Calculated properties

* monoclinic ZnSnO3 (space group P2/c), -2% biaxial strain in the (001) plane: DFT-PBE lattice constant a 7.814 Å, lattice constant b 5.192 Å, lattice constant c 5.616 Å, density 6.767 g/cm³, mean distance to the nearest neighbour 2.020 Å, shortest distance from Zn to its first shell of neighbours 1.999 Å
* tetragonal BaZrAg2Sb4 (space group P4mm): DFT (LDA) lattice constant a 4.260 Å, lattice constant c 10.91 Å, density 7.814 g/cm³, mean distance to the nearest neighbour 2.941 Å